Calculated properties

Crystal  System  Theory  Remark  Result
amorphous InGaZnO4 generated with a cooling rate of 270 K/ps  O atom (bonded to 2 In and 1 Zn; to 2 In and 2 Zn without the defect; 3.78 Å from the defect) at an O vacancy holding two H (charge +2; as one H on metal and a hydroxyl; the missing O was bonded to 2 Ga and 1 Zn; nearest metals Ga at 1.8 Å, Zn at 1.9 Å, Ga at 2.4 Å, In at 2.8 Å and Zn at 3.6 Å)  LAK on r2SCAN geometries  such values missed their lab check; a learned potential made the glass; includes a lasting rearrangement of the glass  quadrupole coupling C_Q of ¹⁷O 4.24 MHz
methylated amorphous SiO2 with 2.8 × 10¹⁴ Si-CH3/cm² and 1.4 × 10¹⁴ OH/cm² (SiOCH model)  pentakis(dimethylamido)tantalum adsorbed on a full inhibitor layer of (dimethylamino)trimethylsilane (bound by SiMe3(NMe2) + H* → SiC3H9* + C2H7N; 0.7 per nm²), simulation cell cross-section 1.45 nm²  transition-state theory on r2SCAN+rVV10  not checked against measurements; one patch of a glass that a learned potential made; the slab may have a lower form; with estimated vibrations  log10 of the rate constant of molecular desorption in s⁻¹ (150 °C) 11.5